Computed values

Calculations on TiPdAs (P-62m) with r²SCAN yield a number of 4p electrons per arsenic atom in filled states of 3.9 and a mean energy of the filled arsenic 4p states measured from the Fermi level of -4.76 eV. Calculations on Ba5(BO3)3F (Pnma) with r²SCAN yield a number of 5p electrons per barium atom in filled states of 5.9, a barium 5p band centre (filled states only, valence band top at zero) of -10.71 eV, a number of 2p electrons per boron atom in filled states of 1.1, a boron 2p band centre (filled states only, valence band top at zero) of -3.76 eV, a number of 2p electrons per oxygen atom in filled states of 5.2 and an oxygen 2p band centre (filled states only, valence band top at zero) of -2.22 eV. Calculations on half-Heusler CdLiSb with r²SCAN+rVV10 yield a number of 4d electrons per cadmium atom in filled states of 10, a cadmium 4d band centre (filled states only, valence band top at zero) of -9.15 eV, a number of 5s electrons per antimony atom in filled states of 1.7, an antimony 5s band centre (filled states only, valence band top at zero) of -9.53 eV, a number of 5p electrons per antimony atom in filled states of 4.7 and an antimony 5p band centre (filled states only, valence band top at zero) of -2.48 eV. Calculations on monoclinic Ba2CaCoF14V2 (C2/c) with r²SCAN+U yield a number of 5p electrons per barium atom in filled states of 6.0, a barium 5p band centre (filled states only, valence band top at zero) of -11.63 eV, a number of 3d electrons per cobalt atom in filled states of 7.1, a cobalt 3d band centre (filled states only, valence band top at zero) of -2.85 eV, a number of 3d electrons per vanadium atom in filled states of 2.9 and a vanadium 3d band centre (filled states only, valence band top at zero) of -2.38 eV. With r²SCAN, we obtain for rhombohedral La3Ni8Y (R3m) a number of 5d electrons per lanthanum atom in filled states of 2.6, a mean energy of the filled lanthanum 5d states measured from the Fermi level of -2.78 eV, a number of 4f electrons per lanthanum atom in filled states of 0.3, a mean energy of the filled lanthanum 4f states measured from the Fermi level of -1.91 eV, a number of 4d electrons per yttrium atom in filled states of 2.2 and a mean energy of the filled yttrium 4d states measured from the Fermi level of -2.72 eV. With r²SCAN, we obtain for Heusler ScCu2Ga (Fm-3m) a number of 4p electrons per gallium atom in filled states of 3.0 and a mean energy of the filled gallium 4p states measured from the Fermi level of -3.03 eV. Calculations on tetragonal B2Mn5Si (I4/mcm) with r²SCAN yield a number of 3d electrons per manganese atom in filled states of 5.9, a mean energy of the filled manganese 3d states measured from the Fermi level of -2.46 eV, a number of 3p electrons per silicon atom in filled states of 3.1, a mean energy of the filled silicon 3p states measured from the Fermi level of -4.30 eV, a number of 2p electrons per boron atom in filled states of 2.7 and a mean energy of the filled boron 2p states measured from the Fermi level of -4.58 eV. Calculations on monoclinic C14H12N2O5S (P2_1) with r²SCAN+rVV10 yield a number of 2p electrons per nitrogen atom in filled states of 2.9, a nitrogen 2p band centre (filled states only, valence band top at zero) of -6.07 eV, a number of 3p electrons per sulfur atom in filled states of 1.6 and a sulfur 3p band centre (filled states only, valence band top at zero) of -7.24 eV. With r²SCAN+rVV10, we obtain for Rb2LiCuCl4 (Fddd) a number of 4p electrons per rubidium atom in filled states of 6.0, a rubidium 4p band centre (filled states only, valence band top at zero) of -11.01 eV, a number of 3d electrons per copper atom in filled states of 9.9, a copper 3d band centre (filled states only, valence band top at zero) of -0.60 eV, a number of 3p electrons per chlorine atom in filled states of 5.7 and a chlorine 3p band centre (filled states only, valence band top at zero) of -3.66 eV. Calculations on monoclinic Ge4Ti3Y2 (P2_1/c) with r²SCAN yield a number of 4p electrons per germanium atom in filled states of 3.1 and a mean energy of the filled germanium 4p states measured from the Fermi level of -2.73 eV. With r²SCAN, we obtain for orthorhombic GeRhYb (Pnma) a number of 5d electrons per ytterbium atom in filled states of 1.9, a mean energy of the filled ytterbium 5d states measured from the Fermi level of -3.45 eV, a number of 4f electrons per ytterbium atom in filled states of 13.7, a mean energy of the filled ytterbium 4f states measured from the Fermi level of -0.29 eV, a number of 4d electrons per rhodium atom in filled states of 8.4 and a mean energy of the filled rhodium 4d states measured from the Fermi level of -2.60 eV. Calculations on monoclinic NpPbRb2S4 (P2/m) with r²SCAN+rVV10 yield a number of 4p electrons per rubidium atom in filled states of 6.0, a rubidium 4p band centre (filled states only, valence band top at zero) of -10.86 eV, a number of 6s electrons per lead atom in filled states of 1.9, a lead 6s band centre (filled states only, valence band top at zero) of -6.46 eV, a number of 6p electrons per lead atom in filled states of 1.5 and a number of 6d electrons per neptunium atom in filled states of 2.3. Calculations on orthorhombic B4GdMo (Pbam) with r²SCAN yield a number of 5d electrons per gadolinium atom in filled states of 2.0, a gadolinium 5d band centre (filled states only, valence band top at zero) of -3.78 eV, a number of 4f electrons per gadolinium atom in filled states of 7.1, a gadolinium 4f band centre (filled states only, valence band top at zero) of -4.51 eV, a number of 4d electrons per molybdenum atom in filled states of 5.0 and a molybdenum 4d band centre (filled states only, valence band top at zero) of -3.18 eV. Calculations on LaFe2Si2 (I4/mmm) with r²SCAN yield a number of 5d electrons per lanthanum atom in filled states of 2.4, a mean energy of the filled lanthanum 5d states measured from the Fermi level of -2.68 eV, a number of 4f electrons per lanthanum atom in filled states of 0.2, a mean energy of the filled lanthanum 4f states measured from the Fermi level of -1.88 eV, a number of 3d electrons per iron atom in filled states of 6.8 and a mean energy of the filled iron 3d states measured from the Fermi level of -2.42 eV. With r²SCAN, we obtain for La6MoO12 (R-3) a number of 2p electrons per oxygen atom in filled states of 4.8 and an oxygen 2p band centre (filled states only, valence band top at zero) of -1.43 eV. With r²SCAN, we obtain for LiTaTeO6 (R3) a number of 2p electrons per oxygen atom in filled states of 5.0 and an oxygen 2p band centre (filled states only, valence band top at zero) of -2.20 eV. Calculations on tetragonal At2Cs (I4/mmm) with r²SCAN+rVV10 yield a number of 5p electrons per cesium atom in filled states of 6.0, a cesium 5p band centre (filled states only, valence band top at zero) of -7.88 eV, a number of 6p electrons per astatine atom in filled states of 5.4 and an astatine 6p band centre (filled states only, valence band top at zero) of -1.33 eV. Calculations on NbS3-HP with r²SCAN+rVV10 yield a number of 4d electrons per niobium atom in filled states of 3.9, a number of 3p electrons per sulfur atom in filled states of 4.3 and a mean energy of the filled sulfur 3p states measured from the Fermi level of -4.04 eV. Calculations on monoclinic CaIrZn (C2/m) with r²SCAN yield a number of 5d electrons per iridium atom in filled states of 8.6, a mean energy of the filled iridium 5d states measured from the Fermi level of -2.39 eV, a number of 3d electrons per zinc atom in filled states of 10 and a mean energy of the filled zinc 3d states measured from the Fermi level of -7.09 eV. Calculations on Sc3Zn9Ga2 (Immm) with r²SCAN yield a number of 3d electrons per scandium atom in filled states of 2.2, a mean energy of the filled scandium 3d states measured from the Fermi level of -1.62 eV, a number of 3d electrons per zinc atom in filled states of 9.9, a mean energy of the filled zinc 3d states measured from the Fermi level of -7.57 eV, a number of 4s electrons per gallium atom in filled states of 1.5 and a mean energy of the filled gallium 4s states measured from the Fermi level of -6.87 eV. Calculations on tetragonal RuSrY2 (P4/mmm) with r²SCAN yield a number of 4d electrons per yttrium atom in filled states of 2.0, a mean energy of the filled yttrium 4d states measured from the Fermi level of -1.66 eV, a number of 4d electrons per ruthenium atom in filled states of 7.5 and a mean energy of the filled ruthenium 4d states measured from the Fermi level of -1.98 eV. With r²SCAN, we obtain for monoclinic Al11CaRu (C2/m) a number of 4d electrons per ruthenium atom in filled states of 7.7, a mean energy of the filled ruthenium 4d states measured from the Fermi level of -2.96 eV, a number of 3p electrons per aluminum atom in filled states of 2.2 and a mean energy of the filled aluminum 3p states measured from the Fermi level of -4.28 eV. With r²SCAN, we obtain for monoclinic B2MgS4 (P2_1/c) a number of 2p electrons per boron atom in filled states of 2.3, a number of 3p electrons per sulfur atom in filled states of 4.6 and a sulfur 3p band centre (filled states only, valence band top at zero) of -3.00 eV. With r²SCAN, we obtain for orthorhombic Au3BaGa2 (Cmcm) a number of 5p electrons per barium atom in filled states of 6.0, a mean energy of the filled barium 5p states measured from the Fermi level of -14.03 eV, a number of 5d electrons per gold atom in filled states of 9.6, a mean energy of the filled gold 5d states measured from the Fermi level of -4.93 eV, a number of 4s electrons per gallium atom in filled states of 1.3 and a mean energy of the filled gallium 4s states measured from the Fermi level of -6.81 eV.